First-principles data

[GGA-PBEsol] pyrophanite (MnTiO3) (space group R-3), Fe substituting for Ti, 1 in 8 (remark: doubtful: the moment doesn't fit the electron count, so bands are partly filled on this k-mesh): total magnetization of the cell = 5.252 μ_B, maximum local spin moment = 3.776 μ_B
[GGA-PBEsol] willemite-II Si3N4, neutral Li at an interstitial site (Li(i)), cell size N_atoms = 28 (remark: doubtful): total magnetization of the cell = 0.024 μ_B, maximum local spin moment = 0.001 μ_B
[GGA-PBE] InN, Pb on the In site (PbIn), dopant: Pb, 25% (remark: doubtful): total magnetization of the cell = 0.086 μ_B, maximum local spin moment = 0.036 μ_B
[GGA-PBE] MgZn4O5 (space group R-3m), neutral Mg vacancy, 40-atom cell (remark: doubtful): total magnetization of the cell = 1.96 μ_B
[GGA-PBEsol] ordered Cd0.5Zn0.5O (space group Pmn21), Fe on the Zn site (FeZn), 1 of 8 replaced (remark: doubtful: the moment doesn't fit the electron count, so bands are partly filled on this k-mesh): total magnetization of the cell = 4.963 μ_B, maximum local spin moment = 3.477 μ_B
[GGA-PBEsol] ordered BaHf0.5Zr0.5O3 (space group P4/mmm), P on the O site (PO) (next to 2 Zr), 1 of 18 replaced: total magnetization of the cell = 1 μ_B, maximum local spin moment = 0.251 μ_B
[GGA-PBE] TiSiO4 (space group Cmmm), neutral Si vacancy (VSi), cell size N_atoms = 24: total magnetization of the cell = 3.938 μ_B, maximum local spin moment = 0.805 μ_B
[SCAN] InLiCs2Cl4 (space group P4mm), S on the Cl site (SCl) (next to 1 Li), 1 of 16 replaced: total magnetization of the cell = 1 μ_B, maximum local spin moment = 0.511 μ_B